Simulation summary

| formula | symmetry | method | result |
|---|---|---|---|
| YNiRhSn | F-43m | r2SCAN | average Bader volume per Y atom 13.6 Å^3; average Bader volume per Ni atom 15.6 Å^3; average Bader volume per Rh atom 20.7 Å^3; average Bader volume per Sn atom 20.1 Å^3 |
| triclinic C12H6N4O2S | P-1, #2 | r2SCAN+rVV10 | average Bader volume per C atom 9.5 Å^3; average Bader volume per H atom 6.0 Å^3; average Bader volume per O atom 18.3 Å^3; average Bader volume per N atom 15.4 Å^3; average Bader volume per S atom 5.0 Å^3 |
| monoclinic K2Li3FeO4 | P21/c, #14 | r2SCAN+U | average Bader volume per K atom 18.1 Å^3; average Bader volume per Li atom 3.0 Å^3; average Bader volume per Fe atom 9.8 Å^3; average Bader volume per O atom 17.3 Å^3 |
| BaCa4Rh2 | Ima2 | r2SCAN | average Bader volume per Ba atom 37.8 Å^3; average Bader volume per Ca atom 21.9 Å^3; average Bader volume per Rh atom 48.5 Å^3 |